First-principles data

Task: estimate the r2SCAN ΔSCF on r2SCAN+rVV10 geometries result for a surface O atom (bonded to 2 Hf, and to B of the adsorbate; 0.1 Å below the adsorbate-free surface's top heavy atom) beside intact adsorbed BCl3 on hydroxylated m-HfO₂(001) at a bridging OH coverage of 7.6 nm⁻² (surface coverage 0.95 nm⁻²) (remark: its lab check passed, but had no case like this).
Answer: O 1s binding energy (referenced to the vacuum level of the adsorbate-free surface, calibrated to one measured line) 536.38 eV, O 1s core-level shift with respect to the substrate line 1.07 eV, initial-state part of BE(O 1s) − BE(substrate O 1s) 0.44 eV and final-state relaxation term in BE(O 1s) − BE(substrate O 1s) 0.63 eV